Simulation summary

Task: estimate the PBEsol result for a neutral Sc-on-Pd antisite defect in Sc-Pd-Sn compound Sc2Pd2Sn (R-3m) (35-atom supercell).
Answer: electronic density of states near the Fermi level (within about 0.4 eV) 0.498 states/eV per atom

Q: What does BEEF-vdW give for Ni substituting for Si in V5MnSi2 (P-4m2) (1 in 8)?
A: The electronic density of states near the Fermi level (within about 0.4 eV) is 0.972 states/eV per atom.

Q: What does HSE06 give for Ir on the vanadium site in a sheet of PdV2Te6 (palladium vanadium telluride) (1 in every 6 substituted)?
A: The electronic density of states near the Fermi level (within about 0.4 eV) is 0.238 states/eV per atom, the near-E_F spin polarization is -3.08 %, the total spin moment m_s of the cell is 7.953 μ_B and the maximum site-projected spin moment is 2.068 μ_B.

Task: estimate the HISS result for Pt on the Ni site in Sc-Ti-Ni compound ScTiNi2 (P4/mmm) (12.5% Pt substitution).
Answer: electronic density of states near the Fermi level (within about 0.4 eV) 0.490 states/eV per atom

Q: What does HSE12s give for a neutral missing Si atom in TiRh2Si (titanium rhodium silicide) (I4/mmm) (32-atom supercell)?
A: The electronic density of states near the Fermi level (within about 0.4 eV) is 0.272 states/eV per atom.

Task: estimate the HSE03 result for Au on the Pd site (site 2 of 2) in Pd-Ni-Ag-Sn compound Pd2NiAg3Sn2 (Pm) (1 in every 8 substituted).
Answer: electronic density of states near the Fermi level (within about 0.4 eV) 0.355 states/eV per atom

Task: estimate the r2SCAN result for Zr3TiNb3N8 (R-3m).
Answer: electronic density of states near the Fermi level (within about 0.4 eV) 0.354 states/eV per atom

Task: estimate the r2SCAN result for ZrIBr2 (Ama2) (remark: doubtful: the cell's symmetry or starting geometry may have kept it from a lower structure).
Answer: electronic density of states near the Fermi level (within about 0.4 eV) 0.524 states/eV per atom